Simulation summary

Crystal  Method  Remark  Result
the reaction SiI(CH3)3* → Si(CH3)3* + I* on Mo(110)  harmonic transition-state theory on rev-vdW-DF2  this method missed its lab check on barriers  log10 k_fwd (s⁻¹) at 200 °C 10.7; log10 k_fwd (s⁻¹) at 300 °C 11.0; log10 k_fwd (s⁻¹) at 400 °C 11.2; log10 of the reverse rate constant in s⁻¹ at 300 °C, per site at unit coverages -3.9; log10 of the probability of reaction per surface impingement from the gas at 300 °C 0.0
the reaction Ru(CH3)Cp(CO)2* + O* → Ru(cyclo[CCHCHCHCH])(CH3)(CO)2* + OH* on Ru(0001)  harmonic transition-state theory on optB88-vdW//rev-vdW-DF2  the same calculation in rev-vdW-DF2 missed its lab check on barriers  log10 k_fwd (s⁻¹ per site, unit coverages) at 200 °C 0.4; log10 k_fwd (s⁻¹ per site, unit coverages) at 300 °C 2.6; log10 k_fwd (s⁻¹ per site, unit coverages) at 400 °C 4.1; log10 of the reverse rate constant in s⁻¹ at 300 °C, per site at unit coverages -4.8